Within r²SCAN+rVV10, the etch step *HfCl + HCl(g) → *HfCl-Cl + H (on 1 O), where Cl is shared with Hf (HCl splitting its H-Cl bond; once the site has reacted with 1 HCl) on unmodified (001) face of monoclinic-phase HfO2 (1.06 nm² supercell) (remark: not checked against measurements; the surface is metastable, as it has a lower form) is found to have a binding energy of the reactant on the surface before reaction (negative if bound) of -0.30 eV and a reaction energy from the separated reactants to the product of -1.12 eV.